Calculated properties

hybrid DFT (HSE06) gives a defect pair of an aluminum dopant on a hafnium site and a fluorine dopant on an oxygen site in ordered Hf₀.₅Zr₀.₅O₂ (space group Pc) (polar orthorhombic phase, Hf and Zr in alternate (001) planes, charge +1, spin 1/2, on the O site with 2 Hf and 1 Zr at a mean 2.11 Å, about C1 symmetry, nucleus: Zr with 7 O at 2.02 to 2.43 Å, 2.43 Å from the atom with the most spin) (remark: a lower, rearranged state exists) a quadrupole interaction constant eQV_zz/h for zirconium-91 of -51.8 MHz, a quadrupolar asymmetry parameter η_Q of 0.22, a net unpaired spin inside the atomic Voronoi polyhedron of -0.008 electrons, a s-projected spin magnetization within the atom's PAW sphere of -0.001 electrons, a l = 1 component of the spin population in the atom's PAW sphere of -0.001 electrons and an atomic d spin population ρ_d (PAW sphere) of -0.005 electrons.
DD-PBE0 on HSE06 geometries gives a defect pair of a germanium dopant on a zirconium site and a nitrogen dopant on an oxygen site in baddeleyite (ZrO₂) (charge 0, spin 1/2, on the O site with 3 Zr at a mean 2.09 Å, about C1 symmetry, nucleus: Zr with 6 O at 2.05 to 2.31 Å and 1 N at 2.25 Å, 2.25 Å from the atom with the most spin) (remark: this charge is never the stable one) a quadrupole interaction constant eQV_zz/h for zirconium-91 of -28.2 MHz and a net unpaired spin inside the atomic Voronoi polyhedron of -0.009 electrons.